First-principles data

1. cobalt substituted for nickel at the (011) twin boundary in MnP-structured NiSi, boundary loaded with 3.01 solute atoms per nm²: PBEsol + Landauer transport (remark: the same calculation in r2SCAN missed its lab check on pure metals' clean boundaries; the solute hardly binds there; the solute's site lies off the boundary plane; may not be converged) specific resistance added to the clean boundary's 1.01 fΩ m², specific resistance 2.79 fΩ m², mean electron reflection probability 61.4 %, Landauer conductance per area 0.2202 ×10¹⁵ S/m²
2. HBr on beta-Si3N4 (10-10) having 4.5 NH2/nm² plus 4.5 NH/nm², coverage 0.76 per nm², reacted: split into Br (unbound) and H (on N), 1 Br-H bond opened: HSE06-D3//r²SCAN+rVV10 (remark: not checked against measurements; other products may be lower) reactive adsorption energy from the gas (negative if exothermic) -1.88 eV
3. clean monoclinic HfO2(-111) surface, surface O atom (bonded to H and 2 Hf; 0.1 Å above the adsorbate-free surface's top heavy atom) beside reacted CF3COOH (split into C2F3O2 (on Hf) and H (on O)), at a coverage of 0.76/nm²: HSE06 ΔSCF on r²SCAN+rVV10 geometries (remark: its lab check passed, but had no case like this; other products may be lower) core-level O 1s binding energy (from the vacuum level of the adsorbate-free surface, calibrated to one measured line) 537.15 eV, core-level O 1s binding-energy shift (relative to the substrate's own line) 1.67 eV
4. NH3(a) → NH2(a) + H(a) on Ir(111) precovered with 1.9 hexafluoroacetylacetonato ligands/nm², 1.61 nm² cell, hfac: hexafluoroacetylacetonate: r²SCAN+rVV10//rev-vdW-DF2 (remark: the same calculation in rev-vdW-DF2 missed its lab check on clean surfaces' barriers; the clean surface's cell may differ in width) energy of the transition state less that on the clean surface, both relative to the gas 0.05 eV
5. amorphous Al2O3 between TiN(001) electrodes, Ti atom (bonded to 6 N at 2.01 to 2.26 Å; bonded to the added N; in the electrode's outer plane) at N on O's site (2.1 Å into the amorphous Al2O3 from the electrode's outer plane) in a stack: PBEsol ΔSCF on r²SCAN geometries (remark: atoms' shifts narrowly missed their lab check; one small model of the interface; the stack has a lower, rebuilt form) core-level Ti 2p binding-energy shift (relative to the same atom without the defect) 0.17 eV, initial-state part of the Ti 2p shift (relative to the same atom without the defect) 0.13 eV, final-state (screening) part of the Ti 2p shift (relative to the same atom without the defect) 0.04 eV
6. reaction Ni(tmeda)(C2H5)Cl* → Ni(tmeda)(C2H4)Cl* + H* on Ni(111), tmeda: tetramethylethylenediamine: harmonic transition-state theory on optB88-vdW//rev-vdW-DF2 (remark: the same calculation in rev-vdW-DF2 missed its lab check on barriers) log10 of the forward rate constant in s⁻¹ (200 °C) 7.1, log10 of the forward rate constant in s⁻¹ (300 °C) 8.1, log10 of the forward rate constant in s⁻¹ (400 °C) 8.8, log10 of the backward rate constant in s⁻¹ (300 °C, per site at unit coverages) 5.5
7. reaction Ru(acac)2(CO)2* → Ru(acac)2(CO)* + CO* on Al/Ru-terminated RuAl(110), acac: acetylacetonate: harmonic transition-state theory on RPBE//rev-vdW-DF2 (remark: the reactant is unbound in this method, so this means little) log10 of the forward rate constant in s⁻¹ (200 °C) 11.9, log10 of the forward rate constant in s⁻¹ (300 °C) 12.3, log10 of the forward rate constant in s⁻¹ (400 °C) 12.5
8. AlH(CH3)2* splitting into AlH(CH3)* and CH3* on the (001) facet of θ-CuAl2, Al-terminated, with 2.2 dmap ligands per nm² preadsorbed, 1.83 nm² cell, dmap: 1-dimethylamino-2-propoxide: RPBE//rev-vdW-DF2 (remark: the surface itself rearranges; the layer rearranges into a higher form than its reference, and a lower one may exist) reverse activation barrier from the separately adsorbed products 1.42 eV, energy of the transition state relative to the gas-phase reactant 0.94 eV
9. interstitially incorporated Ir in amorphous ZrSiO4, in charge state -1, E_F = (E_VBM + E_CBM)/2, averaged over the most favourable site per cell: DD-PBE0 on r²SCAN geometries (remark: not checked against measurements; a learned potential made the glass) solution energy (against a free Ir atom) -1.59 eV
10. non-crystalline In-Zn oxide of metal composition In:Zn = 1:2, O atom (bonded to 3 In and 1 Zn at 2.04 to 2.40 Å), no defects, quench #4: HSE06 on r²SCAN geometries (remark: such values missed their lab check; a learned potential made the glass) quadrupole coupling C_Q of ¹⁷O 4.77 MHz
11. AsGa, (O_As–Si_Ga) defect complex, charge 0, Cs symmetry, local vibrational mode: the 2nd highest of 4, an asymmetric As-Si-As stretch: HSE06 at r²SCAN's lattice harmonic wavenumber (64-site cell, one k-point) 424 cm-1
12. MFM capacitor at V = 0 (film: Pca21 Hf0.5Zr0.5O2 (001), both electrodes: W (110)), 8 cation planes thick, ordered alloy, bcc W strained to fit the film, abrupt single-domain model, polarization counted from cubic fluorite, with Mg in place of all the outermost cations and 1 O removed for each outermost cation at its top interface, at the top electrode: r²SCAN+rVV10 (remark: this method missed its lab check; includes any change in the interface's bonding) change in the electron barrier on polarization switching (pointing away from the electrode minus toward it) 0.37 eV, effective screening length 0.029 Å
13. monoclinic Ga2O3, (Cl_O–Mg_Ga) defect complex, charge +1, spin 1/2, on the O site with 3 Ga at a mean 1.91 Å and the Ga site with 6 O at a mean 2.00 Å, about C1 symmetry, nucleus: Cl with 2 Ga at 2.24 to 2.40 Å and 1 Mg at 2.40 Å, part of the defect, 3.14 Å from the atom with the most spin: r²SCAN on HSE06 geometries quadrupole coupling eQVzz/h of ³⁵Cl -18.7 MHz, net spin on the atom (in its Voronoi cell) 0.000 electrons
14. a-InGaZnO (In:Ga:Zn = 3:2:1), O atom (bonded to 2 In and 1 Ga; 3.05 Å from the defect) at an O vacancy (charge +2; the missing O was bonded to 1 In and 2 Ga; nearest metals In at 2.3 Å, Ga at 2.3 Å, Ga at 2.4 Å, In at 2.9 Å and In at 3.4 Å): r²SCAN (remark: such values missed their lab check; a learned potential made the glass; includes a lasting rearrangement of the glass) quadrupole coupling C_Q of ¹⁷O 6.34 MHz, field-gradient asymmetry η 0.60
15. amorphous In-Ga-Zn oxide (In:Ga:Zn = 2:3:1), O atom (bonded to 2 In and 2 Ga; 2.57 Å from the defect) at interstitial H (charge -1; as a hydroxyl; nearest metals Ga at 2.3 Å, In at 2.7 Å, In at 2.8 Å, In at 3.1 Å and Ga at 3.2 Å): r²SCAN (remark: such values missed their lab check; a learned potential made the glass; it may ionize in a larger cell; metals trap two of the electrons, and in HSE06 such forms are almost never as stable as charge +1) quadrupole coupling C_Q of ¹⁷O -3.56 MHz, field-gradient asymmetry η 0.43
16. CH3CH(CH3)OH(ads) → CH3C(CH3)OH(ads) + H(ads) on Mo(110) at a C6H6 precoverage of 1.7 nm⁻², A = 1.75 nm²: harmonic transition-state theory on optB88-vdW//rev-vdW-DF2 (remark: the same calculation in rev-vdW-DF2 missed its lab check on clean surfaces' barriers; any barrier to entering the layer is left out; may be too fast, as any rise to the separated fragments isn't counted) log10 of the reaction probability per collision from the gas (300 °C, if the layer doesn't block it) -3.5
17. 4H-CSi, Li_C defect, 4H crystal, defect of charge +1, Li shifted off the k-type C site as in a vacancy-interstitial complex, carrier-phonon scattering omitted, orientation-averaged: PBEsol (partly with r²SCAN force constants) + T-matrix and Boltzmann transport (remark: the same calculation in r2SCAN missed its lab check on dopants that give free carriers; the defect's scattering is probably a little low; from a small supercell, whose images affect the defect strongly; sensitive to a small gap between the defect's levels) threshold defect concentration (lowering the lattice thermal conductivity at 300 K by 10%) 1.4e+18 cm⁻³, threshold defect concentration (lowering the lattice thermal conductivity at 300 K by 50%) 2.6e+19 cm⁻³
18. C [Fd-3m], (Mg_C–Sn_C) defect complex, charge +2, spin 1, about C3v symmetry, nucleus: Mg with 9 C at 1.82 to 2.05 Å and 1 Sn at 2.25 Å, part of the defect, 3.73 Å from the atom with the most spin: PBEsol on HSE06 geometries (remark: probably depends on the cell's size; the isotropic part lacks core polarization) isotropic ²⁵Mg hyperfine coupling a 0.68 MHz, axial ²⁵Mg hyperfine coupling b (A∥ = a + 2b) 0.49 MHz
19. amorphous In-Ga-Zn oxide (In:Ga:Zn = 1:3:6), O atom (bonded to 1 In and 2 Zn; 3.41 Å from the defect) at interstitial H (charge -1; as a hydroxyl; nearest metals Zn at 2.6 Å, Zn at 2.6 Å, Zn at 2.6 Å, Ga at 2.7 Å and Zn at 2.7 Å): LAK on r²SCAN geometries (remark: such values missed their lab check; a learned potential made the glass; metals trap two of the electrons, and in HSE06 such forms are almost never as stable as charge +1; includes a lasting rearrangement of the glass) quadrupole coupling C_Q of ¹⁷O -1.67 MHz
20. alpha-cristobalite SiO2 (101) surface carrying 4.9 × 10¹⁴ single silanols/cm², band of the O-H stretch of weakly hydrogen-bonded OH bonded to Hf and Si (one mode per cell) at the reacting site after the step Ta-O-H* + HfCl4 → Ta-O-HfCl3* + HCl (earlier: TaCl5 binds at O-H and loses Cl as HCl, then H2O replaces the grafted group's Cl with OH, releasing HCl (four times)), simulation cell of 1.6 nm²: rev-vdW-DF2 (remark: the product may have lower forms) mean length of the stretching bonds 0.988 Å
21. a-InGaZnO (In:Ga:Zn = 1:3:2), O atom (of a hydroxyl; neighbours Ga at 1.91 Å (which has 4 O), Zn at 2.02 Å (4 O), In at 2.53 Å (5 O); H at 0.975 Å; 0.98 Å from the defect) at interstitial H (charge +1; as a hydroxyl; nearest metals Ga at 2.4 Å, Zn at 2.5 Å, Ga at 2.9 Å, In at 3.0 Å and In at 3.0 Å), broadening width 1 eV, energies corrected to reproduce the experimental peak in ZnO: LAK with a full core hole on r²SCAN geometries (remark: such values missed their lab check; a learned potential made the glass) onset of the O K-edge absorption (where the cross-section reaches 0.25 Mb) 534.20 eV, centroid of the O K-edge absorption (over 528 to 548 eV) 539.19 eV, peak energy of the O K-edge absorption (the only peak) 536.9 eV
22. bare silicon (001) wafer surface, 2×1 reconstructed, reaction BH3(g) → BH2* + H* (dissociative adsorption) at neighbouring atoms of two dimers in one row (bare Si and bare Si), surface supercell of 2.36 nm²: HSE06-D3(BJ)//r²SCAN+rVV10 (remark: r2SCAN+rVV10 missed its lab check on barriers; a higher saddle may lie on the way; the path was followed in a higher electronic state; the saddle covers only a later part of the step; the saddle covers only part of the step) reverse barrier 0.63 eV
23. hydroxylated α-Al2O3(0001) (5.1 terminal OH nm⁻², 5.1 bridging OH nm⁻²), reaction O-H* + WF6 → O-WF5* + HF (first ligand exchange), simulation cell of area 1.37 nm²: r²SCAN+rVV10 H-F distance at the transition state (a bond that the reaction forms) 1.07 Å, W-O distance at the transition state (a bond that the reaction forms) 1.92 Å, O-H distance at the transition state (a bond that the reaction breaks) 1.32 Å, W-F distance at the transition state (a bond that the reaction breaks) 2.18 Å, lower bound on the transition state's imaginary frequency 523 cm-1
24. unsupported (111) nanosheet of 5 cation layers taken from the cubic P-43m polymorph of ZrO2, -4.5% biaxial strain, clean surfaces, symmetry-constrained: r²SCAN on r²SCAN+rVV10 geometries (remark: not checked against measurements; keeps its phase only while its symmetry is held) surface energy (mean of both faces, relative to the equally strained crystal) 0.8 J/m², energy relative to the bulk monoclinic (P21/c) phase without strain 426.1 meV per cation, vacuum level at the polarization's positive face minus that at its negative face 0.36 eV
25. non-crystalline In-Ga oxide of metal composition In:Ga = 2:1, O atom (bonded to 1 In and 2 Ga at 1.85 to 2.11 Å), no defects, quench #5: HSE06 on r²SCAN geometries (remark: such values missed their lab check; a learned potential made the glass) quadrupole coupling C_Q of ¹⁷O 5.49 MHz
26. a-InGaZnO (In:Ga:Zn = 1:2:1), O atom (neighbours Ga at 1.79 Å (which has 3 O), Ga at 1.87 Å (4 O), Zn at 2.01 Å (4 O); 3.62 Å from the defect) at an O vacancy (charge +2; the missing O was bonded to 1 In, 1 Ga and 1 Zn; nearest metals In at 2.1 Å, Zn at 2.3 Å, Ga at 2.6 Å, Ga at 3.7 Å and Ga at 3.9 Å): r²SCAN ΔSCF (remark: not checked against measurements; a learned potential made the glass; without the cell's charged background, about 0.2 eV higher per unit of positive charge) core-level O 1s binding-energy shift (relative to its element's mean in the defect-free film) 0.68 eV
27. a-InGaZnO (In:Ga:Zn = 2:1:1), In atom (neighbours O at 2.07, 2.15, 2.15, 2.17, 2.20 and 2.23 Å; nearest metal Zn at 2.86 Å), no defects, quench #8: r²SCAN (remark: not checked against measurements; a learned potential made the glass) initial-state In 1s binding-energy shift (relative to its element's mean in the defect-free film) -0.63 eV
28. HfSiO4 in non-crystalline form, reaction Hf-O + H2S → Hf-SH + H-O of one molecule with one Hf-O bond, site selected for a low-lying product state, Hf–O distance 1.97 Å, first shell of 6 O for the attacked Hf and 2 Hf for the leaving O, Hf–O–Hf = 107°: r²SCAN+rVV10 (remark: this method missed its lab check on reaction energies; a learned potential made the glass; other bonds change too; the search is unsure in glasses with a metal; the attacked bond doesn't fully break) reaction energy (from the free gas and the empty glass, negative if favourable) -1.15 eV
29. step MoO(OH)Br2* → MoOBr2* + OH* on the tetragonal polymorph of MoSi2, (110) facet, Mo/Si-terminated: harmonic transition-state theory on RPBE//rev-vdW-DF2 log10 of the forward rate constant in s⁻¹ (200 °C) 3.2, log10 of the forward rate constant in s⁻¹ (300 °C) 4.8, log10 of the forward rate constant in s⁻¹ (400 °C) 5.9, log10 of the backward rate constant in s⁻¹ (300 °C, per site at unit coverages) 7.2
30. BN [F-43m], (Mg_B–Vac_N) defect complex, charge 0, atom: B with 3 N at 1.50 to 1.53 Å, 1.7 Å from the defect: r²SCAN (remark: the vacancy's electrons may be shared out unevenly) Bader charge of B (ground state) 1.73 e, change in the Bader charge of B (from the perfect crystal) -0.46 e
31. the aqueous equilibrium [Pt(C2O4)(H2O)2] + C2O4²⁻ ⇌ [Pt(C2O4)2]²⁻ + 2 H2O, ligand, in any protonation state: oxalate: ωB97M-V/C-PCM//B3LYP-D4 with no outer waters (remark: the same calculation in ωB97M-V/SMD missed its lab check) log10 of the binding constant at 25 °C 25.5
32. H-covered AlN(0001), reaction AlCH3(g) + H* → AlH(CH3)* (insertion in a surface bond) at a surface Al atom, H on three top atoms in four, 1.00 nm² cell: HSE06-D3(BJ)//r²SCAN+rVV10 (remark: not checked against measurements) adsorption energy before reaction (negative if bound) -3.39 eV, reaction energy (from the separated reactants to the product) -3.09 eV